DFT results

r²SCAN+rVV10 run on NaSr4CuSb2Te2 (Pmmn), neutral Te vacancy, Te-rich finished: defect formation enthalpy ΔH_f = 4.59 eV
DD-r²SCANH with spin-orbit coupling run on Al4BeTl4Si2S13 (I-4c2) finished: DD-r²SCANH direct–fundamental gap difference E_g,dir − E_g = 0.07 eV
r²SCAN+rVV10 run on HfHg2Se2 (P-3m1), hydrogen interstitial (remark: with one Hg atom pushed out of its site) finished: change in cell volume induced by one extra hydrogen atom = -0.3 Å^3
r2SCAN run on Zr9C6As4 (P-3m1), (0001) slab finished: surface formation energy = 0.21 J/m^2
r²SCAN+rVV10 run on SnMgF6 (R-3) finished: lowest hole effective mass in any crystal direction = 9.16 m_0, largest principal effective mass of holes = 10.91 m_0, splitting between the spin-up and spin-down valence band maxima = 0.00 eV, separation ΔE between the top valence band and the next lower band at the hole band edge = 0.09 eV
r²SCANh run on OsHf16Mg15N32 (P-4m2) finished: mean atomic volume = 11.0 Å^3/atom
r²SCAN+rVV10 run on Mo7AgTe3Se11 (R3) finished: ρ = 6.54 g/cc, signed distance to the hull of all other phases (positive above) = 100 meV atom⁻¹, cohesive energy = 4.27 eV atom⁻¹, electronic density of states at the Fermi level N(E_F) = 0.32 per eV per atom
r2SCAN run on Pd12P11S13 (P1) finished: modulus of rigidity (G) = 26 GPa, Young's modulus of elasticity = 68 GPa
r2SCAN run on Ti4NaS8 (F-43m), (210) slab finished: surface formation energy = 0.35 J/m^2
r²SCAN+rVV10 run on TlAgMg3Te5 (P1), (010) surface finished: surface formation energy = 0.46 J/m^2
PBEsol run on CrNb31Ge15B (Cm) finished: mean atomic volume = 16.4 Å^3/atom
r2SCAN run on MgMnN2 (I-42d) finished: mean atomic volume = 11.5 Å^3/atom
r2SCAN run on WNb35N18 (Cm) finished: mean atomic volume = 13.4 Å^3/atom
r2SCAN run on W2ScAuN4 (R-3m), (0001) slab finished: surface formation energy = 1.66 J/m^2
r²SCAN+U run on CsTiCl3 (Pm-3m) finished: magnetization M = 0.00 Bohr magnetons per atom
r2SCAN run on Cu2Sr3Ge3 (Cmcm) finished: mean atomic volume = 24.6 Å^3/atom
r2SCAN run on Al2CdCsAs3 (Ama2), (131) slab finished: surface formation energy = 0.45 J/m^2
learned potential, on a structure that it relaxed and DFT didn't run on ScAu2Al (Cmcm), (130) surface, slab: large finished: MLIP adsorption energy of H (MLIP-relaxed structure, no DFT relaxation) = -0.38 eV, MLIP adsorption energy of S (MLIP-relaxed structure, no DFT relaxation) = -2.33 eV, adsorption energy of H relative to that of S from a machine-learned potential, on a structure relaxed with that potential rather than DFT = 1.95 eV
r2SCAN run on Bi2BeTa2O9 (Cc), (100) surface finished: surface formation energy = 0.65 J/m^2
r²SCAN+rVV10 run on CdMg2O3 (C2/m) finished: ΔE_f = -2.38 eV atom⁻¹
r²SCAN+rVV10 run on YNaS2 (R-3m), (10-17) slab finished: surface formation energy = 0.68 J/m^2
r²SCAN+rVV10 run on Pa2CF (R-3m) finished: ρ = 12.80 g/cc, signed distance to the hull of all other phases (positive above) = 155 meV atom⁻¹, cohesive energy = 7.02 eV atom⁻¹, electronic density of states at the Fermi level N(E_F) = 0.96 per eV per atom
r²SCAN+U run on AlMnK2O4 (I-4) finished: magnetization M = 0.00 Bohr magnetons per atom
r2SCAN run on AlFe2B2 (P2/m) finished: ρ = 6.01 g/cc, signed distance to the hull of all other phases (positive above) = 10 meV atom⁻¹, cohesive energy = 5.37 eV atom⁻¹, electronic density of states at the Fermi level N(E_F) = 0.12 per eV per atom